Calculated properties

At the ωB97M-V//ωB97X-D3(BJ) level, the gas-phase dissociation SiMe(NH2)3 → SiMe(NH2)2 + NH2 (remark: not checked against measurements) shows a dissociation energy at 0 K of 4.84 eV. According to CCSD(T)//ωB97X-D3(BJ), the loss of NH<sub>2</sub> from BF<sub>2</sub>(NH<sub>2</sub>) to give BF<sub>2</sub> in the gas phase (remark: not checked against measurements) has a dissociation energy at 0 K of 5.81 eV. According to PBE0-D3(BJ)//ωB97X-D3(BJ), the gas-phase dissociation SeH(NH2) → SeH + NH2 (remark: not checked against measurements) has a dissociation energy at 0 K of 2.33 eV. At the PBE0-D3(BJ)//ωB97X-D3(BJ) level, the gas-phase dissociation Mn(MeCp)(CO)2 → Mn(MeCp)(CO) + CO (remark: not checked against measurements; a ground state's spin is unsure) shows a dissociation energy at 0 K of 1.13 eV.